DFT results

hafnium(IV) oxide in P2₁/c, #14, baddeleyite lattice, a < b < c, β = 100°, stretched along [010], other σij = 0
functional: GGA-PBEsol
remark: the same calculation in r2SCAN missed its lab check
tensile σ_ideal (first true-stress peak): 27.7 GPa

amorphous InGaZnO4, O atom (bonded to 1 In, 2 Ga and 1 Zn; 2.86 Å from the defect) at interstitial H (charge -1; as H on metal; nearest metals Ga at 1.6 Å, Zn at 1.8 Å, Zn at 2.9 Å, Ga at 3.1 Å and Zn at 3.5 Å)
functional: LAK on r2SCAN geometries
remark: such values missed their lab check; a learned potential made the glass; usually not the lowest form at this charge; includes a lasting rearrangement of the glass
C_Q(¹⁷O): -2.34 MHz

α-cristobalite SiO₂(101) surface with 4.9 single silanol groups per nm², band of the O-H stretch of weakly hydrogen-bonded OH bonded to Si (2 modes per cell) at the reacting site after the step O-H* + Si(nPr)Cl3 → O-Si(nPr)Cl2* + HCl, cell area 1.6 nm²
functional: rev-vdW-DF2
remark: the product may have lower forms
⟨d⟩ of the stretching bonds: 0.976 angstrom

clean Si(100)-p(2×2) surface with asymmetric dimers, surface Si atom (bonded to 3 Si, and to Cl of the adsorbate; 0.3 Å below the adsorbate-free surface's top heavy atom) beside reacted SiH2Cl2 (split into ClH2Si (on Si) and Cl (on Si)), surface concentration Γ = 0.85 nm⁻²
functional: r2SCAN ΔSCF on r2SCAN+rVV10 geometries
remark: its lab check passed, but had no case like this; other products may be lower
Si 2p3/2 BE (vs. E_vac of the adsorbate-free surface, one-point calibration to experiment): 105.10 eV
XPS chemical shift of Si 2p3/2 from the substrate component: 0.86 eV
initial-state component of the Si 2p3/2 binding energy shift with respect to the substrate line: 0.64 eV
Si 2p3/2 final-state shift vs. the substrate line: 0.22 eV